Calculated properties

KBiTe2 (R-3m) was studied in a calculation of effective masses (r²SCAN on HSE06's structure, without spin-orbit coupling), where its abs(E$_{v}$↑ − E$_{v}$↓) equals 0.00 eV.